DFT (PBEsol) predicts that the band of the bend of SiH bonded to three Si (4 modes per cell) at the reacting site after the step O-H* + MoO2Cl2 → O-MoO2Cl* + HCl on Si(100)-2×1 saturated with one OH and one H per dimer (OH groups aligned on one side of the row) (slab model with a cell area of 1.2 nm²) (remark: not checked against measurements; the product may have lower forms; rough, from few k-points) has a per-cell infrared absorption intensity summed over x and y in the surface plane of 1100 km/mol.
harmonic transition-state theory on r2SCAN+rVV10//rev-vdW-DF2 predicts that the surface reaction CH₂CCCH₂CHC* + O* ⟶ CH₂CCCHCHC* + OH* on the Ir(211) slab (remark: the same calculation in rev-vdW-DF2 missed its lab check on barriers) has a lg(kf/s⁻¹) at 200 °C, site-normalised, unit coverages of 0.9, a lg(kf/s⁻¹) at 300 °C, site-normalised, unit coverages of 3.0, a lg(kf/s⁻¹) at 400 °C, site-normalised, unit coverages of 4.4 and a log10 kb (s⁻¹ per site, unit coverages) at 300 °C of 1.6.
r2SCAN meta-GGA predicts that an O atom (bonded to 4 In; 2.92 Å from the defect) at interstitial H (charge +1; as a hydroxyl; nearest metals In at 2.7 Å, Ga at 2.7 Å, In at 2.7 Å, In at 2.8 Å and In at 2.9 Å) in a-In–Ga–Zn–O with cation ratio In:Ga:Zn = 4:1:1 (remark: not checked against measurements; a learned potential made the glass; without the cell's charged background, about 0.2 eV higher per unit of positive charge; with the core hole its sign may differ) has an initial-state O 1s core-level binding energy shift relative to the O average in the defect-free film of 0.69 eV and an O 1s binding energy shift in the initial-state approximation, relative to the same atom without the defect of 0.26 eV.
PBE0-D3(BJ)//ωB97X-D3(BJ) predicts that the DEA reaction of an isolated Sn(CF₃) molecule yielding Sn⁻ and neutral CF₃ (remark: not checked against measurements) has a thermodynamic threshold energy at 0 K of 0.94 eV.